Crystal & System & Theory & Remark & Result \\
\hline
amorphous SiO$_{2}$ with 4.1 OH/nm² & reaction O-[C3H9Si]* + MoO2Br2 → O-MoOBr2(O[C3H9Si])* at a full inhibitor layer of (dimethylamino)trimethylsilane (bound by SiMe3(NMe2) + H* → SiC3H9* + C2H7N; 2.8 per nm²), A = 1.45 nm², P = 10 Pa & transition-state theory on rev-vdW-DF2//r2SCAN+rVV10 & not checked against measurements; one patch of a glass that a learned potential made; the slab has a lower form; with estimated vibrations & log10 of the rate constant of the reaction from the adsorbed state in s⁻¹ (400 °C) -0.2 \\
amorphous InGaZnO$_{4}$ generated with a cooling rate of 270 K/ps & O atom (bonded to 3 In and 1 Zn; 3.52 Å from the defect) at an O vacancy (charge +2; the missing O was bonded to 2 In and 1 Ga; nearest metals Ga at 2.1 Å, In at 2.4 Å, In at 2.8 Å, Ga at 3.5 Å and In at 3.8 Å) & DFT (r2SCAN) & not checked against measurements; a learned potential made the glass; includes a lasting rearrangement of the glass; without the cell's charged background, about 0.2 eV higher per unit of positive charge; with the core hole its sign may differ & initial-state O 1s binding-energy shift (relative to its element's mean in the defect-free film) 0.60 eV; initial-state O 1s binding-energy shift (relative to the same atom without the defect) 0.45 eV \\
a free-standing (111) film of 2 cation layers cut from monoclinic (P21/c) HfO2 & with 4 × (O replaced by 2 F) on each face per 49 Å² cell & r2SCAN+rVV10 & not checked against measurements; it may have no barrier to the lower form; only metastable & mean bond length of F bound to 1 cation (at the surface) 1.91 Å; mean Bader charge of F bound to 1 cation (at the surface) -0.67 e; mean bond length of F bound to 2 cations (at the surface) 2.08 Å; mean Bader charge of F bound to 2 cations (at the surface) -0.73 e; mean bond length of F bound to 3 cations (at the surface) 2.19 Å; mean Bader charge of F bound to 3 cations (at the surface) -0.76 e \\